compound & case & method & mean length of the C-Co bonds to the surface [Å] & mean Bader charge of a molecule's largest adsorbed fragment [e] & change in the cell's dipole moment from the uninhibited surface (positive if its positive end points outward) [e Å] \\
\hline
bare Co(0001) & full inhibitor layer of 3-hexyne (bound by hexyne → C6H9* + ½ H2), 1.47 nm² cell, 3.4 molecules per nm² & r²SCAN+rVV10 & 2.06 & -0.87 & 1.46 \\